At the DFT (PBEsol) level, La2Cu2S5 (P42/m) shows a formation energy per atom of -1.3 eV atom⁻¹.
At the PET-MAD-S 1.6 (machine-learned potential) level, Mo₃NbAl₂N₂ (P3m1) shows a formation energy per atom of -0.4 eV atom⁻¹.
At the RPA@PBEsol level, Pt2NiGa (P4/mmm) (remark: doubtful: it includes the strain energy of another functional's geometry) shows a formation energy per atom of -0.5 eV atom⁻¹.
According to DFT (LDA), Na₂SiN₂ (C2/m) (remark: doubtful: it includes the strain energy of another functional's geometry) has a formation energy per atom of -0.3 eV atom⁻¹.
At the DFT (LDA) level, TiRuAl (Amm2) (remark: doubtful: it includes the strain energy of another functional's geometry) shows a formation energy per atom of -0.4 eV atom⁻¹.
According to revTPSS, Al₂Ga₃As₅ (Imm2) (remark: doubtful: it includes the strain energy of another functional's geometry) has a formation energy per atom of -0.4 eV atom⁻¹.
At the MACE-MPA-0 (machine-learned potential) level, YPO₄ (P6₂22) shows a formation energy per atom of -3.0 eV atom⁻¹.
According to DFT (LDA), Na3SeH (Pm-3m) has a formation energy per atom of -0.8 eV atom⁻¹.
At the r²SCAN-L level, Ca5Ga4Sn (P4/mmm) (remark: doubtful: it includes the strain energy of another functional's geometry) shows a formation energy per atom of -0.5 eV atom⁻¹.
According to SevenNet-l3i5 (machine-learned potential), CrTi₅ZrN₇ (R3m) has a formation energy per atom of -1.5 eV atom⁻¹.
According to PET-MAD-S 1.6 (machine-learned potential), Li6Sr4TaNbN8 (C2) has a formation energy per atom of -1.1 eV atom⁻¹.
At the DFT (LDA) level, SnSc₂Se₄ (R-3m) shows a formation energy per atom of -1.4 eV atom⁻¹.